DFT results

DFT-PBE gives LaAg₄In [F-43m] an energy of formation of -0.28 eV/atom.

r2SCAN+rVV10 predicts that Li2RhIr [Pnma] has an energy of formation of -0.17 eV/atom.

DFT (r2SCAN) predicts that CsNb₂O₅(OH) [Cc] has an energy of formation of -2.57 eV/atom.

DFT (r2SCAN) gives CaNiAsH [P3m1] an energy of formation of -0.73 eV/atom.